DFT results

* cubic W (Pm-3n), iridium impurity atoms dissolved: r2SCAN (remark: this method missed its lab check on differences between solutes) equilibrium activation enthalpy of vacancy-assisted diffusion, with its most stable site as the zero of energy 7.01 eV
* fluorinated m-HfO2(-111) slab with F coverage of 18.3 nm⁻², one impact of a neutral 25 eV Br atom, perpendicular incidence, path 1.14 Å from F lying 1.0 Å above the top and 1.30 Å from Hf lying 0.5 Å below the top, slab temperature 0 K: r2SCAN molecular dynamics (remark: one trajectory, not a mean) peak recoil kinetic energy of any single F atom in the slab 3.62 eV
* AlH(EtCp) adsorbed on Al/Ru-terminated RuAl(110): RPBE//rev-vdW-DF2 (remark: the same calculation in rev-vdW-DF2 missed its lab check; an adsorbate's ring lies on the surface, and has nearly left its metal; some starts fell apart, so it may be short-lived) E_form (ref. Al(s), CH4(g), H2(g)) 6.81 eV
* cubic InAs (F-43m), (100) biaxial tension, equal in-plane strains, zero out-of-plane normal stress: r2SCAN elastic strain energy per atom under a biaxial strain of 22% 382.2 meV/atom
* breaking of the In-O bond in a cluster model of In2O3, InCl2(H2O)-OIn(OH)2(H2O), on reaction with H3PO4 in the aqueous phase, 3 additional explicit waters, etchant concentration 1 mol/L, via initial coordination of the entering group to the metal: r2SCAN-D4/SMD//B3LYP-D4 (remark: this method missed its lab check; in ωB97M-V/SMD it lies below a neighboring minimum, so is no barrier from that side; includes the metal's uptake of water; the metal may hold too few waters; forms with a further bridge, which can be much lower, were left out) Gibbs energy of activation for TS1 measured from the separated reactants (In-O formation and H transfer, 25 °C) -85.5 kJ/mol
* hydroxylated monoclinic ZrO2(-111), with 2.3 terminal OH, 2.3 bridging OH and 2.3 H2O per nm², reaction O-H* + AlCl3 → O-AlCl2* + HCl (first ligand exchange), 1.33 nm² cell: rev-vdW-DF2//r2SCAN+rVV10 (remark: not checked against measurements; other bonds change too) reaction energy with reactants and products at infinite separation -1.79 eV, energy of the adsorbed products relative to the separated reactants, prior to desorption -2.43 eV, energy of desorption of the volatile reaction product 0.64 eV
* an O vacancy near the interface of amorphous La2O3 on amorphous HfO2, 2.3 Å into the amorphous La2O3 from interface 1, at a site bonded to 4 La: HISS (remark: one site in one model; the glass itself may hold the carrier; not converged with the cell's size; the same calculation in HSE06 missed its lab check) (-1/-2) charge transition level above the a-La2O3 VBM 5.08 eV
* near-interface As_Ga in the Al2O3/As-terminated GaAs(001) system, 5.2 Å into GaAs from interface 2, lower As-terminated (001) GaAs against Al2O3, site bonded to 4 As: HSE06 (remark: one site in one model) net spin magnetic moment in charge state +1 1 Bohr magnetons, length of the shortest bond formed by the As atom, with As, in the +1 charge state 2.536 Å, IAO charge of the As atom, charge state +1 0.22 e, maximum on-site spin moment from Hirshfeld partitioning, on As, charge state +1 0.17 Bohr magnetons